Calculated properties

| Crystal | Case | Functional | Remark | Result |
|---|---|---|---|---|
| α-cristobalite SiO2 (101) with silanol number α_OH = 4.9 nm⁻² (single silanols) | O atom (in C3H11AlNO3; bonded to H and O; accepting an H bond from O) of the adsorbed product of the step O-AlH2(NMe3)* + O3 → O-AlH(NMe3)(OOOH)* (earlier: AlH3(NMe3) binds at O-H and loses H as H2), 0.61 nm⁻² coverage | r2SCAN ΔSCF on r2SCAN+rVV10 geometries | its lab check passed, but had no case like this; the product may have lower forms; less sure, as electrons probably drifted into a level that the hole pulls down | core-level O 1s binding energy (from the vacuum level of the adsorbate-free surface, calibrated to one measured line) 540.48 eV; core-level O 1s binding-energy shift (relative to the substrate's own line) 2.51 eV; final-state (screening) part of the O 1s shift (relative to the substrate's own line) -0.02 eV |
| amorphous HfO2 with 6.7 F per nm² | surface O atom (bonded to 3 Hf, and to B of the adsorbate; 3.0 Å below the adsorbate-free surface's top heavy atom) beside intact adsorbed BCl3, coverage 0.84 per nm² | PBEsol ΔSCF on r2SCAN+rVV10 geometries | its lab check passed, but had no case like this; one small patch, and a learned potential made the glass; the surface is metastable, as it has a lower form | core-level O 1s binding energy (from the vacuum level of the adsorbate-free surface, calibrated to one measured line) 537.47 eV; core-level O 1s binding-energy shift (relative to the substrate's own line) 1.69 eV |